Calculated properties

MgNb2O6 (Pbcn) by r2SCAN → energy of the cheapest swap of two unlike atoms 1.36 eV
PtSnSe (P213), (111) surface by r2SCAN+rVV10 → surface energy 1.24 J/m²
C14 Laves phase Au2K, (10-10) surface plane by r2SCAN → surface energy 0.43 J/m²
Pd2Te3 (R-3m), (0001) surface by r2SCAN → adsorption energy of O by r2SCAN 2.015 eV, adsorption energy of OOH by r2SCAN 4.30 eV, adsorption energy of O less that of OOH by r2SCAN -2.28 eV
stannite-type SnZnAg2S4 by r2SCAN+rVV10 → density 4.86 g/cm³, energy above competing phases 27 meV/atom, cohesive energy 3.42 eV/atom; vs experiment: SnZnAg2S4 (pirquitasite, I-4): density 4.822 g/cm³ (X-ray density, natural mineral)
Pd5TiSi (P4/mmm) by r2SCAN+rVV10 → formation energy -0.69 eV per atom
ZrSeS (P21/m) by r2SCAN+rVV10 → calculated band gap 0.86 eV; vs experiment: ZrSeS (P-3m1): band gap 1.46 eV (single crystal, n-type, approximate)
AuPd23Sb12Te12 (R3) by r2SCAN → bulk modulus 107 GPa
SnMg2SiP4 (I-4) by r2SCAN → shear modulus 33 GPa, Young's modulus 87 GPa
Zn2Au8Sb (R-3c) by r2SCAN → formation energy -0.05 eV per atom
NbInBa2O6 (Fm-3m) by a fit to the RPA's screening (on r2SCAN's bands) → inverse range of the screening 1.43 Å⁻¹
PtBa (P63/mmc) by r2SCAN → formation energy -0.89 eV per atom
CdCs6Se4 (P63mc) by r2SCAN → binding energy of a hydrogen-like donor 107.9 meV, orbital radius of a hydrogen-like donor 9.1 Å, static permittivity that screens a point charge 7.9
Ga12FeSc4 (Im-3m) by r2SCAN → shear modulus 51 GPa, Young's modulus 128 GPa
CsPO3 (Pnma) by HSE06 → calculated band gap 6.65 eV
Ir2BaSi2 (P21/c), (110) surface plane by r2SCAN → adsorption energy of whole CH4 in r2SCAN -0.13 eV
hexagonal InGaO3 (P63/mmc) by r2SCAN+rVV10 → density 6.76 g/cm³, energy above competing phases -6 meV/atom, cohesive energy 4.88 eV/atom
GeMoO2 (Cmce) by vdW-DF-cx → volume 13.1 Å³ per atom
BeHg3Se4 (P-43m) by r2SCAN+rVV10 → calculated band gap 0.31 eV
Zr2VAl3 (R-3m), (11-20) surface by r2SCAN → work function 4.21 eV
HfNbSi (P4/nmm) by r2SCAN → bulk modulus 166 GPa
Ba2Pd3P3 (Immm) by r2SCAN → shear modulus 40 GPa, Young's modulus 105 GPa
ScBiS2 (P21/m), (11-1) surface plane by r2SCAN → surface energy 0.43 J/m²
CO2 (Cmce) by HSE06 → calculated band gap 8.44 eV